Calculated properties

[rev-vdW-DF2] clean (0001) surface of ruthenium, band of the antisymmetric C-H stretch of CH3 bonded to C (3 modes per cell) at the reacting site after the step AlMe2(OiPr) → AlMe(OiPr)* + Me*, 1.0 nm² supercell (remark: the product may have lower forms): average length of the stretching bonds = 1.102 angstrom
[r2SCAN+rVV10] hydroxylated α-Al2O3(0001) slab bearing 15.3 bridging OH per square nanometer of surface, band of the Al-O stretch of OH bonded to two Al (one mode per cell) at the reacting site after the step O-SiMe3* + AlMe3 → O-AlMe2* + SiMe4 (earlier: SiMe3(NMe2) binds at O-H and loses NMe2 as HNMe2), 1.4 nm² supercell (remark: the product may have lower forms): average length of the stretching bonds = 1.813 angstrom, bond-projected interatomic force constant in Cartesian coordinates = 11.0 eV/Å²
[GGA-PBEsol] β-Si3N4(0001) with 6.0 NH2/nm² and 6.0 NH/nm², band of the antisymmetric N-H stretch of NH2 bonded to Si (one mode per cell) at the reacting site after the step N-H* + Hf(NEtMe)4 → N-Hf(NEtMe)3* + HNEtMe, 1.5 nm² supercell (remark: the product may have lower forms): average length of the stretching bonds = 1.024 angstrom
[GGA-PBEsol] α-cristobalite SiO2(101) surface with 4.9 single silanol groups per nm², band of the C-C stretch of CH3 bonded to C (mixed with the torsion of OH bonded to Si; the lower in wavenumber of 2 such; one mode per cell) at the reacting site after the step O-HfCl3* + tBuOH → O-HfCl2(OtBu)* + HCl (earlier: HfCl4 binds at O-H and loses Cl as HCl), 1.6 nm² supercell (remark: the product may have lower forms): average length of the stretching bonds = 1.521 angstrom
[rev-vdW-DF2] Ir(111), with a quarter layer of O in fcc hollows (2×2), band of the C-C stretch of CH3 bonded to C (mixed with the rock of CH3 bonded to C; bend of CH bonded to two C and Ru; one mode per cell) at the reacting site after the step Ru(EtCp)2 → C14H17Ru* + H* (Ru(EtCp)2 dissociates at a C-H bond of an ethyl's CH3), 1.0 nm² supercell (remark: the product may have lower forms): average length of the stretching bonds = 1.528 angstrom
[r2SCAN+rVV10] otherwise H-terminated Si(001)-2×1, band of the antisymmetric Si-H stretch of SiH3 bonded to C (mixed with the antisymmetric Si-H stretch of SiH3 bonded to Si; one mode per cell) at the reacting site after the step Si2H6(g) → SiH3* + SiH3* (at the two atoms of one dimer (bare Si and bare C)), 2.4 nm² supercell (remark: the product may have lower forms): average length of the stretching bonds = 1.485 angstrom, bond-projected interatomic force constant in Cartesian coordinates = 16.4 eV/Å², participation of the named motion in the band = 53 %
[GGA-PBEsol] bare (100) surface of TiN, band of the antisymmetric Ti-N stretch of N bonded to Mo and five Ti (mixed with the N-Mo stretch of Mo bonded to Cl, N and two O; the higher in wavenumber of 2 such; one mode per cell) at the reacting site after the step MoO2Cl2 → MoO2Cl* + Cl*, 1.2 nm² supercell (remark: the product may have lower forms): average length of the stretching bonds = 2.097 angstrom
[rev-vdW-DF2] AlN(10-10), with one OH on each top Al and one H on each top N, band of the O-H stretch of weakly hydrogen-bonded OH bonded to Al (one mode per cell) at the reacting site after the step O-H* + SiMe3(NMe2) → O-SiMe3* + HNMe2, 0.9 nm² cell (remark: the product may have lower forms): average length of the stretching bonds = 0.971 angstrom
[r2SCAN+rVV10] clean (111) surface of rhodium, band of the antisymmetric Mo-F stretch of F bonded to Mo and Rh (the lower in wavenumber of 2 such; one mode per cell) at the reacting site after the step MoF6 → MoF5* + F*, 1.0 nm² supercell (remark: the product may have lower forms): average length of the stretching bonds = 2.021 angstrom, bond-projected interatomic force constant in Cartesian coordinates = 7.4 eV/Å²
[GGA-PBEsol] amorphous HfO2 with 6.7 OH per nm², band of the Si-O stretch of O bonded to Hf and Si (one mode per cell) at the reacting site after the step O-H* + SiMe3(NMe2) → O-SiMe3* + HNMe2, 1.2 nm² cell (remark: one small patch, and a learned potential made the glass; the product may have lower forms): average length of the stretching bonds = 1.643 angstrom
[rev-vdW-DF2] OH/4H-SiC(0001) (1 ML, Si on-top sites), band of the symmetric N-C stretch of CH3 bonded to N (3 modes per cell) at the reacting site after the step O-H* + Hf(NMe2)4 → O-Hf(NMe2)3* + HNMe2, 1.0 nm² supercell (remark: an idealized termination; the product may have lower forms): average length of the stretching bonds = 1.461 angstrom
[rev-vdW-DF2] amorphous InGaZnO4 with 6.9 OH per nm², band of the W-F stretch of F bonded to W (one mode per cell) at the reacting site after the step O-WF5* + H2O → O-WF4(OH)* + HF (earlier: WF6 binds at O-H and loses F as HF), 1.2 nm² cell (remark: one small patch, and a learned potential made the glass; the product may have lower forms): average length of the stretching bonds = 1.924 angstrom
[rev-vdW-DF2] GaN(10-10) surface with each top-layer Ga capped by one NH2 and each top-layer N by one H, band of the symmetric N-H stretch of weakly hydrogen-bonded NH2 bonded to Ga (one mode per cell) at the reacting site after the step N-H* + HfCl4 → N-HfCl3* + HCl, 1.0 nm² supercell (remark: the product may have lower forms): average length of the stretching bonds = 1.025 angstrom
[rev-vdW-DF2] bare (110) surface of InP, band of the In-N stretch of N bonded to two C and In (mixed with the skeletal bend at N bonded to two C and In; one mode per cell) at the reacting site after the step SiMe3(NMe2) → SiMe3* + NMe2*, 1.5 nm² supercell (remark: the product may have lower forms): average length of the stretching bonds = 2.104 angstrom
[rev-vdW-DF2] clean (110) surface of molybdenum, band of the symmetric Mo-F stretch of F bonded to three Mo (one mode per cell) at the reacting site before the step F* + SiMe3* → SiMe3F (earlier: SiMe3F dissociates at its bond to F), 1.1 nm² supercell: average length of the stretching bonds = 2.195 angstrom
[r2SCAN+rVV10] Si0.5Ge0.5(100), with OH on each dimer's Si and H on its Ge, on alternate sides of the row, band of the antisymmetric N-C stretch of CH3 bonded to N (3 modes per cell) at the reacting site after the step O-H* + Hf(NMe2)4 → O-Hf(NMe2)3* + HNMe2, 1.2 nm² cell (remark: one random arrangement of the alloy; the product may have lower forms): average length of the stretching bonds = 1.447 angstrom, bond-projected interatomic force constant in Cartesian coordinates = 20.7 eV/Å²